Simulation summary

Crystal, Case, Theory, "Computed direct gap E_g,dir [eV]"
layered perovskite strontium orthotitanate, strained +2.25% in shear between [001] and [110], TASK, 2.940